| Formula | Space group | Method | Remark | Energy relative to the composition-weighted average of YbIn and GdIn in their Pm-3m forms [meV atom⁻¹] |
|---|---|---|---|---|
| YbGd2In3 | P-3m1 | LDA | doubtful: it includes the strain energy of another functional's geometry | 2.615 |